Calculated properties

Q: What does ωB97X-D3(BJ) give for the SnHCl + SiH4 → SnH2 + SiH3Cl ligand-exchange transition state in the gas phase (singlet path)?
A: The breaking tin–chlorine bond distance is 2.57 angstrom, the MBO of the breaking Sn–Cl bond is 0.51, the breaking silicon–hydrogen bond distance is 1.71 angstrom, the MBO of the breaking Si–H bond is 0.47, the Sn···H separation in the nascent bond is 1.87 angstrom and the Mayer bond order of the forming Sn-H bond is 0.46.

Task: estimate the ωB97X-D3(BJ) result for the SnH3Cl + AlH3 → SnH4 + AlH2Cl ligand-exchange transition state in the gas phase (singlet path).
Answer: breaking tin–chlorine bond distance 2.58 angstrom, MBO of the breaking Sn–Cl bond 0.49, breaking aluminum–hydrogen bond distance 1.66 angstrom, MBO of the breaking Al–H bond 0.56, Sn···H separation in the nascent bond 2.03 angstrom and Mayer bond order of the forming Sn-H bond 0.36

Task: estimate the ωB97X-D3(BJ) result for the post-reaction complex of the ligand exchange Sn(CH3)Cl3 + Al(CH3)3 → Sn(CH3)2Cl2 + Al(CH3)2Cl in the gas phase (singlet).
Answer: d(Sn–Cl) for the bond broken by the reaction 2.98 angstrom, Mayer bond order of the reaction's scissile Sn–Cl bond 0.24, d(Al–C) for the bond broken by the reaction 4.10 angstrom, Mayer bond order of the reaction's scissile Al–C bond 0.00, d(Sn–C) for the bond formed by the reaction 2.10 angstrom and Mayer bond order of the Sn–C bond formed in the reaction 1.11

Task: estimate the ωB97X-D3(BJ) result for the SnHCl3 + BH3 → SnH2Cl2 + BH2Cl ligand-exchange transition state in the gas phase (singlet path).
Answer: breaking tin–chlorine bond distance 2.51 angstrom, MBO of the breaking Sn–Cl bond 0.53, breaking boron–hydrogen bond distance 1.27 angstrom, MBO of the breaking B–H bond 0.62, Sn···H separation in the nascent bond 1.96 angstrom and Mayer bond order of the forming Sn-H bond 0.33